Simulation summary

AuBi2Sn in Pmmn, (100) facet, 5.9 Å film by r2SCAN → average nearest-neighbor distance 2.849 angstrom, separation of the film's two opposite outermost atomic planes 4.997 angstrom, minimum distance between any two atoms 2.736 angstrom
Sc3NiGa2Al3 in P31m, Hg substituting for Ga, 1 in 6 by PBEsol → substitution energy 0.66 eV